Calculated properties

PBEsol at r2SCAN's lattice run on aluminium nitride, Hf_Al–H_i, defect charge 0, Cs point symmetry finished: ⟨d(H–Al)⟩ over 2 Al neighbors of the defect H = 1.820 Å